S migration along the Si⁰-Si²⁺-O path at the Si(001)/SiO2 interface under +1.0% strain (model B, entry 30, Si-Si bond length 2.37 Å, Si-O-Si bond angle 143°) | HSE | site energy difference (final site minus initial site) 2.25 eV | E_mig 3.73 eV
single C hop via Si⁰-Si²⁺-O (Si(001)/SiO2 interface, model A, entry #47, r(Si-Si) = 2.36 Å, θ(Si-O-Si) = 147°) | PET-MAD (a learned potential) | site energy difference (final site minus initial site) 3.10 eV | E_mig 3.27 eV
O–Si⁴⁺–O hop of B around site 14 (∠Si–O–Si = 120° and 162°) in a-SiO2 with one VO | PET-MAD (a learned potential) | site energy difference (final site minus initial site) -1.45 eV | E_mig 1.55 eV
Ge migration along the Si⁰–Si²⁺–O path at the Si(001)/SiO2 interface under +1.0% strain (model A, entry 3, Si–Si distance 2.40 Å, Si–O–Si angle 126°) | PET-MAD (a learned potential) | site energy difference (final site minus initial site) -0.0603 eV | E_mig 1.00 eV
O hopping along Si¹⁺-O-Si³⁺ at a Si(111)/SiO2 interface, model E (across 33: Si-O-Si 142°) | PET-MAD (a learned potential) | site energy difference (final site minus initial site) 0.000122 eV | E_mig 0.692 eV
P migration in the +1 charge state along the Si⁰–Si²⁺–O path at the Si(110)/SiO2 interface under +1.5% strain (model A, entry 40, Si–Si distance 2.33 Å, Si–O–Si angle 145°) | HSE06 (CP2K, on a learned potential's structure) | site energy difference (final site minus initial site) 1.10 eV | E_mig 2.71 eV
Si hopping along Si²⁺-O-Si²⁺ at a Si(001)/SiO2 interface, model A (across 10: Si-O-Si 139°) | PET-MAD (a learned potential) | site energy difference (final site minus initial site) -0.0706 eV | E_mig 0.783 eV
O–Si⁴⁺–O migration pathway of nitrogen around site 21 at the interface between Si(001) and SiO2 (model A, Si–O–Si angles of 144° and 139°) | PET-MAD (a learned potential) | site energy difference (final site minus initial site) 0.440 eV | E_mig 1.02 eV